With HSE06, we obtain for interstitial O near the interface of HfSiO4 on Si(001) (0.5 Å into the Si from interface 2, the lower (001) face of Si against HfSiO4, bonded to 3 Si at charge +2, bonded to 2 Si at charge -2, Fermi level at the VBM of Si, against O2 molecules) (remark: one site in one model; not checked against measurements) a defect formation energy in charge state 0 of -3.86 eV.
Calculations on the reaction Rh(C2H4)2(acac)* → Rh(C2H4)(acac)* + C2H4* on Rh(111) precovered with 11.4 Al per nm² (1.57 nm² cell, acac: acetylacetonate) with r²SCAN+rVV10//rev-vdW-DF2 (remark: the same calculation in rev-vdW-DF2 missed its lab check on clean surfaces' barriers; the layer has a lower arrangement that the search missed; the barrier may be far too high, as the path may not begin at the reactant's lowest pose; the surface itself rearranges; the energy of spin polarization is rev-vdW-DF2's; the search may have missed a lower arrangement of the layer; the slab's lower magnetic state isn't used) yield an apparent activation energy relative to the gas-phase reactant of -4.07 eV.
Calculations on the etch step (*O)3Si(OSi(CH3)3) + HF(g) + NH3(g) → (*O)3SiF + NH3(g) + Si(CH3)3(OH)(g) (HF replacing OSi(CH3)3, with NH3 as the proton's relay) on amorphous SiO2 with 2.1 OSiMe3 and 2.1 OH per nm² (at the Si that starts bonded to O at 1.59, O at 1.61, O at 1.65 and O at 1.65 Å, whose 1.59 Å bond breaks, 1.45 nm² cell) with HSE06-D3(BJ)//r²SCAN+rVV10 (remark: one patch of a glass that a learned potential made; one site of one small amorphous model) yield a computed initial thin-slab band gap including surface states of 6.50 eV, an energy of the highest occupied state of the initial slab, referenced to vacuum of -7.68 eV, a slab conduction band minimum (CBM) including surface states, relative to vacuum, before reaction of -1.18 eV, a computed post-step slab gap (thin slab, incl. surface states, free of gaseous products) of 6.56 eV, a highest occupied eigenvalue of the reacted slab, referenced to the vacuum level, with no gas-phase products present of -7.84 eV and an E_LUMO − E_vac of the slab (after the step, any gaseous product desorbed) of -1.29 eV.
Calculations on La on Hf's site next to interstitial Cu in monoclinic HfO2 [P21/c] (charge -2) with r²SCAN (remark: such values missed their lab check) yield an initial-state O 1s core-level shift ΔE_B with respect to the perfect crystal for the atom at 3.3 Å from the defect centre of -0.55 eV, an initial-state O 1s core-level shift ΔE_B with respect to the perfect crystal for the atom at 3.4 Å from the defect centre of -0.51 eV, an initial-state O 1s core-level shift ΔE_B with respect to the perfect crystal for the atom at 3.5 Å from the defect centre of -0.68 eV, an initial-state O 1s ΔBE referenced to the defect-free host (1 atom, distance to defect center 3.7 Å, algebraic minimum over 2 nonequivalent sites at that distance) of -0.54 eV, an initial-state ΔE_B(O 1s) w.r.t. perfect crystal (one atom at r = 3.7 Å from defect center, higher-valued of 2 site types at this r) of -0.33 eV and an initial-state O 1s core-level shift ΔE_B with respect to the perfect crystal for the atom at 4.2 Å from the defect centre of -0.25 eV.
With DD-RSH-CAM, we obtain for a Gd_{Hf} center in 1T-HfS2 [P-3m1] (remark: this method missed its lab check) a highest stable charge q of 0.00 e and a minimum stable charge state of -1 e.
Calculations on a Ni_{i} center in CuAu-ordered GaAlAs2 (alloy with an ordered atomic arrangement) with HSE06 (remark: a lower state may be missing; less sure for a partly filled d or f shell; this method missed its lab check) yield a (1+/0) defect level above the top of the valence band of 0.69 eV and a (1+/0) defect level below the bottom of the conduction band of 1.16 eV.
Calculations on an ordered monolayer of the carboxylic acid C7H6O2 (R-COOH → RCOO* + ½ H2, R = phenyl) on bare Ti(0001) (3.37 molecules per nm², 1 per cell) with rev-vdW-DF2 (remark: not checked against measurements; r2SCAN+rVV10's magnetism here may be an artefact; a carboxylate has bent over, and binds through its carbon too; without spin, though the layer may be magnetic) yield an energy change per molecule on reaction of the gas with the uncoated surface (negative if energy is released) of -5.21 eV and a monolayer formation energy per unit area from the uncoated surface and the gas (negative if favourable) of -17.5 eV/nm².
Calculations on an O atom (bonded to 4 In; 3.38 Å from the defect) at interstitial H (charge +1; as a hydroxyl; nearest metals Zn at 2.5 Å, In at 2.5 Å, Ga at 2.7 Å, In at 2.7 Å and In at 2.9 Å) in a-InGaZnO (In:Ga:Zn = 2:1:1) with r²SCAN (remark: not checked against measurements; a learned potential made the glass; includes a lasting rearrangement of the glass; without the cell's charged background, about 0.2 eV higher per unit of positive charge; with the core hole its sign may differ) yield an O 1s binding energy shift in the initial-state approximation, relative to the O mean in the pristine film of 0.10 eV and an initial-state ΔBE(O 1s) vs. the same atom without the defect of 0.14 eV.
Calculations on an Ag_{i} center in zinc blende ZnS [F-43m] with HSE06 (remark: a lower state may be missing; less sure for a partly filled d or f shell; a charge may not be stable; the host's gap may be too narrow; this method missed its lab check) yield a (1+/1−) defect level above the top of the valence band of 3.27 eV and a (1+/1−) defect level below the bottom of the conduction band of 0.11 eV.
Calculations on a surface Si atom (bonded to H and 2 Si, and to C of the adsorbate; 1.4 Å below the adsorbate-free surface's top heavy atom) beside reacted NiCp2 (inserted into a surface Si-Si bond) on Si(100)-(2×1), with one OH and one H on each dimer, and every OH on the same side of the row (coverage 0.85 per nm²) with PBEsol ΔSCF on r²SCAN+rVV10 geometries (remark: its lab check passed, but had no case like this; the surface is metastable, as it has a lower form; other products may be lower) yield a binding energy E_b of the silicon 2p3/2 level with respect to the vacuum level of the surface without adsorbates (calibrated to one measured line) of 103.97 eV and an E_B(Si 2p3/2) − E_B(substrate Si 2p3/2) of 0.26 eV.
Calculations on an added C atom (bonded to 3 Ti at 2.07 to 2.22 Å, 2 Al at 2.11 to 2.17 Å and 1 Hf at 2.30 Å; 0.4 Å outside the electrode's outer plane) at C on O's site (0.4 Å outside the electrode's outer plane) in a stack of amorphous HfO2 layer between (001)-oriented Ti3AlC electrodes with r²SCAN ΔSCF (remark: atoms' shifts narrowly missed their lab check; one small model of the interface; includes a wider rearrangement of the stack; atoms move off their sites; the stack's own moments are left out) yield a C 1s BE (vs. E_F, calibrated to one measured line) of 282.62 eV and a C 1s XPS peak shift on the binding-energy scale, measured from the mean position inside the defect-free electrode of 0.53 eV.
With harmonic transition-state theory on r²SCAN+rVV10//rev-vdW-DF2, we obtain for Si2Cl6* dissociation to SiCl2SiCl3* and Cl* on Mo/Si-terminated t-MoSi2(110) (remark: the same calculation in rev-vdW-DF2 missed its lab check on barriers; the barrier may be too low, as DFT didn't follow the whole path; it probably has a faster way to split) a log10 of the forward rate coefficient in s⁻¹ at 200 °C of 11.6, a log10 of the forward rate coefficient in s⁻¹ at 300 °C of 11.8, a log10 of the forward rate coefficient in s⁻¹ at 400 °C of 11.9, a log10 k_b (s⁻¹ per site, unit coverages) at 300 °C of 3.0 and a log₁₀ of the surface reaction probability per collision from the gas phase at 300 °C of 0.0.